Calculations on lanthanum cerium indium germanide (LaCeInGe2) in Cmmm, #65 with DFT (LDA) (remark: doubtful: it includes the strain energy of another functional's geometry) yield a mixing enthalpy with respect to P4/mbm La2InGe2 and P4/mbm Ce2InGe2 of 7.313 meV per atom.